the study of a defect (r²SCAN, against HSE06's band edges) gives the point defect P_{i} in monoclinic Cu2CdSnSeS3 (Cm) a defect formation energy for a midgap Fermi level, minimized over the allowed atomic chemical potentials of 2.80 eV and an interstitial formation energy at mid-gap (elemental reference) of 2.69 eV.

the study of a defect (r²SCAN+rVV10, against HSE06's band edges) gives P on S's site in realgar (As4S4) (P21/c) a defect formation energy for a midgap Fermi level, minimized over the allowed atomic chemical potentials of 1.33 eV.

the study of a defect (r²SCAN, against HSE06's band edges, with one trapped carrier's self-interaction removed) gives Pb on Bi's site in La4Bi2O9 (P1) a defect formation energy for a midgap Fermi level, minimized over the allowed atomic chemical potentials of -0.03 eV.

the study of a defect (r²SCAN, against HSE06's band edges) predicts that the point defect Cu_{i} in CaIrO3-type magnesium metagermanate has a defect formation energy for a midgap Fermi level, minimized over the allowed atomic chemical potentials of 3.78 eV and a copper interstitial defect formation energy relative to the pure element, with the Fermi level at midgap of 3.78 eV.